Computed values

Ba$_{2}$OSb$_{2}$Zn$_{2}$ [P6$_{3}$/mmc]; r2SCAN + spin-orbit coupling (remark: The undoped crystal's own electrons and holes change the coefficient by 10 μV/K or more up to 10¹⁹ per cm³ at 900 K, and the second set's often at heavier doping and lower temperature too. Those values hang on the gap, and on giving electrons and holes the same relaxation time. r2SCAN usually makes a gap too narrow. HSE06 gives these bands a gap of 0.85 eV); undoped carriers of each sign (300 K) 2.7e+13 per cm³
Nb$_{2}$O$_{4}$Sr [Pbcm]; HSE06 + spin-orbit coupling; undoped carriers of each sign (900 K) 1.1e+15 per cm³
ferroselite (FeSe$_{2}$); HSE06 + spin-orbit coupling; undoped carriers of each sign (900 K) 6.2e+15 per cm³
rock-salt LaN; HSE06 + spin-orbit coupling; undoped carriers of each sign (300 K) 8e+13 per cm³
BaCuLaS$_{3}$ [Pnma]; r2SCAN + spin-orbit coupling (remark: The undoped crystal's own electrons and holes change the coefficient by 10 μV/K or more up to 10¹⁸ per cm³ at 900 K, and the second set's often at heavier doping and lower temperature too. Those values hang on the gap, and on giving electrons and holes the same relaxation time. r2SCAN usually makes a gap too narrow); undoped carriers of each sign (600 K) 7.1e+14 per cm³
La$_{3}$N$_{5}$Se$_{2}$Ta$_{2}$ [I4/mmm]; HSE06 + spin-orbit coupling; undoped carriers of each sign (300 K) 1.1e+13 per cm³
BeCdTe$_{2}$ [Pmn2$_{1}$]; HSE06 + spin-orbit coupling; undoped carriers of each sign (900 K) 8.2e+13 per cm³
B$_{6}$Yb [Pm$\bar{3}$m]; HSE06 + spin-orbit coupling; undoped carriers of each sign (300 K) 5.8e+19 per cm³; undoped carriers of each sign (600 K) 1.8e+20 per cm³; undoped carriers of each sign (900 K) 3.4e+20 per cm³
ScInS3 [P21/m]; r2SCAN + spin-orbit coupling; undoped carriers of each sign (900 K) 6.5e+14 per cm³
ordered W$_{0.875}$Mo$_{0.125}$Se$_{2}$ [P$\bar{6}$m2]; HSE06 + spin-orbit coupling; undoped carriers of each sign (600 K) 1.5e+14 per cm³
Ca4GeN4 [P21/c]; r2SCAN + spin-orbit coupling; undoped carriers of each sign (900 K) 2.2e+15 per cm³
Cu$_{2}$HfSe$_{3}$ [C2/m]; r2SCAN + spin-orbit coupling (remark: The undoped crystal's own electrons and holes change the coefficient by 10 μV/K or more up to 10¹⁸ per cm³ at 600 K and up to 10¹⁹ at 900 K, and the second set's often at heavier doping and lower temperature too. Those values, of which some even have their sign reversed, hang on the gap, and on giving electrons and holes the same relaxation time. r2SCAN usually makes a gap too narrow); undoped carriers of each sign (300 K) 3.6e+13 per cm³
GaO$_{6}$SbTi [P4$_{2}$nm]; r2SCAN + spin-orbit coupling; undoped carriers of each sign (900 K) 2.9e+14 per cm³
AgCaFSe [P4/nmm]; HSE06 + spin-orbit coupling; undoped carriers of each sign (900 K) 3.4e+14 per cm³
CuNa$_{2}$P [Cmcm]; HSE06 + spin-orbit coupling; undoped carriers of each sign (600 K) 1.1e+14 per cm³
CuNaS$_{3}$Zr [Cmcm]; HSE06 + spin-orbit coupling; undoped carriers of each sign (600 K) 1.7e+14 per cm³
BaN$_{2}$Zr [P4/nmm]; r2SCAN + spin-orbit coupling; undoped carriers of each sign (600 K) 8.7e+13 per cm³
trigonal Bi$_{2}$Br$_{9}$Cs$_{3}$; r2SCAN + spin-orbit coupling; undoped carriers of each sign (900 K) 1.1e+15 per cm³
K4UO5 [P-1]; r2SCAN + spin-orbit coupling (remark: The holes are so heavy that they may hop rather than move in bands, which the calculation assumes); undoped carriers of each sign (900 K) 5.1e+15 per cm³
BaLa2TiN4 [Cmcm]; HSE06 + spin-orbit coupling; undoped carriers of each sign (900 K) 1.5e+15 per cm³
γ-In$_{2}$Se$_{3}$; HSE06 + spin-orbit coupling; undoped carriers of each sign (900 K) 3.7e+14 per cm³
ordered Cd$_{0.8}$Zn$_{0.2}$Te [R3m]; HSE06 + spin-orbit coupling; undoped carriers of each sign (600 K) 3.9e+13 per cm³
Ba$_{2}$InSe$_{5}$Y [Cmc2$_{1}$]; HSE06 + spin-orbit coupling; undoped carriers of each sign (900 K) 2.7e+14 per cm³
RbCu2TaTe4 [Ama2]; r2SCAN + spin-orbit coupling (remark: The undoped crystal's own electrons and holes change the coefficient by 10 μV/K or more up to 10¹⁸ per cm³ at 900 K, and the second set's often at heavier doping and lower temperature too. Those values hang on the gap, and on giving electrons and holes the same relaxation time. r2SCAN usually makes a gap too narrow. HSE06 gives these bands a gap of 1.70 eV); undoped carriers of each sign (600 K) 9.6e+14 per cm³